1. PtZr₂S₆ in P3̄m1, #164: r2SCAN+D3(BJ) calculated band gap 0.82 eV